DFT results

r2SCAN gives Ca2Ga3Li in Cm a spectral bandwidth of optical hyperbolicity of 0.00 eV, a CIELAB chroma C*ab of 1, a L* colour parameter of 79, an a* (redness/greenness) of 1, a b* of -1 and a lowest plasma energy ħω_p over all polarisations of 2.60 eV.
r2SCAN gives Lu4B3C4 in C2/m a spectral bandwidth of optical hyperbolicity of 0.00 eV, a CIELAB chroma C*ab of 2, a L* colour parameter of 62.6, an a* (redness/greenness) of 0.00, a b* of 2 and a lowest plasma energy ħω_p over all polarisations of 2.24 eV.
r2SCAN predicts that Bi4HfTi4 in I4/m has a spectral bandwidth of optical hyperbolicity of 0.00 eV, a CIELAB chroma C*ab of 4, a L* colour parameter of 73.6, an a* (redness/greenness) of -2, a b* of 3 and a lowest plasma energy ħω_p over all polarisations of 1.40 eV.
r2SCAN predicts that Co13Ga3 in Amm2 has a spectral bandwidth of optical hyperbolicity of 0.00 eV, a CIELAB chroma C*ab of 6, a L* colour parameter of 82.6, an a* (redness/greenness) of 0.00, a b* of 6 and a lowest plasma energy ħω_p over all polarisations of 4.07 eV.
r2SCAN+rVV10 predicts that Au8Bi3Ca in R3m has a spectral bandwidth of optical hyperbolicity of 0.00 eV, a CIELAB chroma C*ab of 2, a L* colour parameter of 81, an a* (redness/greenness) of 1, a b* of 1 and a lowest plasma energy ħω_p over all polarisations of 2.46 eV.
r2SCAN predicts that InNTi2 MAX phase has a spectral bandwidth of optical hyperbolicity of 0.00 eV, a CIELAB chroma C*ab of 5, a L* colour parameter of 79, an a* (redness/greenness) of -4, a b* of 4 and a lowest plasma energy ħω_p over all polarisations of 3.36 eV.
r2SCAN predicts that Sc4ZrN4 in I4/m has a spectral bandwidth of optical hyperbolicity of 0.00 eV, a CIELAB chroma C*ab of 19, a L* colour parameter of 60.8, an a* (redness/greenness) of 12, a b* of 15 and a lowest plasma energy ħω_p over all polarisations of 2.57 eV.
r2SCAN+rVV10 predicts that CrB-type ZrAl in Cmcm has a spectral bandwidth of optical hyperbolicity of 0.00 eV, a CIELAB chroma C*ab of 3, a L* colour parameter of 74, an a* (redness/greenness) of 2, a b* of 2 and a lowest plasma energy ħω_p over all polarisations of 3.31 eV.
r2SCAN gives Mn3Sn2 in Pnma a spectral bandwidth of optical hyperbolicity of 0.00 eV, a CIELAB chroma C*ab of 9, a L* colour parameter of 78.7, an a* (redness/greenness) of -1, a b* of 9 and a lowest plasma energy ħω_p over all polarisations of 3.20 eV.
r2SCAN predicts that AlN4Nb3 in Pm-3m has a spectral bandwidth of optical hyperbolicity of 0.00 eV, a CIELAB chroma C*ab of 12, a L* colour parameter of 96, an a* (redness/greenness) of -3, a b* of 11 and a lowest plasma energy ħω_p over all polarisations of 8.26 eV.
r2SCAN+rVV10 predicts that HfSe5 in Cmcm has a spectral bandwidth of optical hyperbolicity of 0.00 eV, a CIELAB chroma C*ab of 7, a L* colour parameter of 74, an a* (redness/greenness) of 0.00, a b* of 7 and a solar absorption efficiency of a flat surface of 57 %.
r2SCAN gives NOTi3 in C2/m a spectral bandwidth of optical hyperbolicity of 0.00 eV, a CIELAB chroma C*ab of 1, a L* colour parameter of 81, an a* (redness/greenness) of -1, a b* of 1 and a lowest plasma energy ħω_p over all polarisations of 2.18 eV.
r2SCAN gives Ti5CN4 in R-3m a spectral bandwidth of optical hyperbolicity of 0.00 eV, a CIELAB chroma C*ab of 26, a L* colour parameter of 64, an a* (redness/greenness) of 23, a b* of 12 and a lowest plasma energy ħω_p over all polarisations of 6.16 eV.
r2SCAN+rVV10 predicts that Au6Bi2Ca in P3m1 has a spectral bandwidth of optical hyperbolicity of 0.00 eV, a CIELAB chroma C*ab of 2, a L* colour parameter of 81, an a* (redness/greenness) of -2, a b* of 1 and a lowest plasma energy ħω_p over all polarisations of 1.79 eV.
r2SCAN predicts that C2TaTi in P4/mmm has a spectral bandwidth of optical hyperbolicity of 0.00 eV, a CIELAB chroma C*ab of 6, a L* colour parameter of 64, an a* (redness/greenness) of 2, a b* of -6 and a lowest plasma energy ħω_p over all polarisations of 6.43 eV.
r2SCAN+rVV10 predicts that Bi2Mg in C2/m has a spectral bandwidth of optical hyperbolicity of 0.00 eV, a CIELAB chroma C*ab of 1, a L* colour parameter of 85.6, an a* (redness/greenness) of 0.00, a b* of -1 and a lowest plasma energy ħω_p over all polarisations of 3.05 eV.
r2SCAN predicts that 1T-RhTe2 in P-3m1 has a spectral bandwidth of optical hyperbolicity of 0.00 eV, a CIELAB chroma C*ab of 1, a L* colour parameter of 80, an a* (redness/greenness) of -1, a b* of 0.0 and a lowest plasma energy ħω_p over all polarisations of 4.39 eV.
r2SCAN+rVV10 predicts that CaO6Sb3 in R-3 has a spectral bandwidth of optical hyperbolicity of 0.30 eV, a CIELAB chroma C*ab of 6, a L* colour parameter of 43, an a* (redness/greenness) of 6, a b* of 1 and a lowest plasma energy ħω_p over all polarisations of 0.95 eV.
r2SCAN predicts that InTe3Y4 in Cmmm has a spectral bandwidth of optical hyperbolicity of 0.00 eV, a CIELAB chroma C*ab of 6, a L* colour parameter of 65, an a* (redness/greenness) of 1, a b* of 6 and a lowest plasma energy ħω_p over all polarisations of 3.26 eV.
r2SCAN gives Sc3SiTe2 in P-3m1 a spectral bandwidth of optical hyperbolicity of 0.00 eV, a CIELAB chroma C*ab of 2, a L* colour parameter of 69, an a* (redness/greenness) of 1, a b* of 2 and a lowest plasma energy ħω_p over all polarisations of 3.40 eV.
r2SCAN gives Bi8Cu3La4 in P-42m a spectral bandwidth of optical hyperbolicity of 0.00 eV, a CIELAB chroma C*ab of 3, a L* colour parameter of 73, an a* (redness/greenness) of 0.00, a b* of -3 and a lowest plasma energy ħω_p over all polarisations of 1.82 eV.
r2SCAN gives Ba3Nb16O23 in Cmmm a spectral bandwidth of optical hyperbolicity of 0.00 eV, a CIELAB chroma C*ab of 7, a L* colour parameter of 69, an a* (redness/greenness) of 1, a b* of 7 and a lowest plasma energy ħω_p over all polarisations of 1.30 eV.
r2SCAN gives Sc4SbTe3 in P63/mmc a spectral bandwidth of optical hyperbolicity of 0.00 eV, a CIELAB chroma C*ab of 10, a L* colour parameter of 59, an a* (redness/greenness) of 10, a b* of -4 and a lowest plasma energy ħω_p over all polarisations of 2.08 eV.
r2SCAN+rVV10 predicts that Hg3STe2 in Imm2 has a spectral bandwidth of optical hyperbolicity of 0.00 eV, a CIELAB chroma C*ab of 8, a L* colour parameter of 67, an a* (redness/greenness) of -1, a b* of 8 and a solar absorption efficiency of a flat surface of 67 %.